First-principles data

Substitutional tin on the indium site (Sn(In)) (6-fold site) in Ni2AgIn in P-3m1, No. 164 (1 out of 9) was studied in N12 (remark: doubtful: it includes the strain energy of another functional's geometry), where its substitution energy equals -0.69 eV.